{"formula": "fcc nickel hydride", "case": "r2SCAN-optimized geometry", "xc": "HSE06 + Boltzmann transport with a constant mean free path", "remark": "the same calculation in r2SCAN missed its lab check", "ordinary Hall effect (OHE) coefficient at 295 K (weak field, negative for electrons) [×10⁻¹⁰ m³/C]": -0.214}
{"formula": "Li8Pb3", "sg": "#166", "case": "r2SCAN-optimized geometry", "xc": "LAK + Boltzmann transport with a constant mean free path", "remark": "the same calculation in r2SCAN missed its lab check; so anisotropic that a polycrystal's value can lie far from the mean", "initial slope dρ_H/dB of the ordinary Hall resistivity for B ∥ a at 295 K (negative if electron-like) [×10⁻¹⁰ m³/C]": 0.384, "low-field ordinary Hall coeff. (295 K, B ∥ c, n-type negative) [×10⁻¹⁰ m³/C]": 5.09, "ordinary ⟨R_H⟩ (295 K, B → 0, orientation average) [×10⁻¹⁰ m³/C]": 1.95}